DFT results

BaCu3O4 (Cmmm) (-1.5% uniaxial strain along [100]) was studied in PBEsol (remark: doubtful), where its maximum spin magnetic moment on a single atom equals 0.177 μB and its total energy per atom referenced to zero strain equals 2.114 meV per atom.